First-principles data

* low-density a-InGaZnO₄ (ρ = 4.75 g/cm³), 7 O atoms (those within 4 Å of the defect) at an O vacancy (charge 0; the missing O was bonded to 2 In and 1 Zn; nearest metals In at 2.1 Å, In at 2.2 Å, Zn at 2.5 Å, Zn at 2.8 Å and Zn at 3.6 Å): DFT-r2SCAN (remark: not checked against measurements; a learned potential made the glass) mean initial-state chemical shift in O 1s binding energy with respect to the same sites in the defect-free host 0.02 eV